3C-SiC:NV⁻ with back Sn+Sn+Sn at an applied strain of (−1.4, +0.6, −1)% | PBE (216 sites) | zero-field splitting D 1091 MHz | non-axial zero-field splitting parameter E 21.8 MHz | A_iso(¹³C, C1) 82.8 MHz | anisotropic hyperfine constant b of ¹³C at C1 20.8 MHz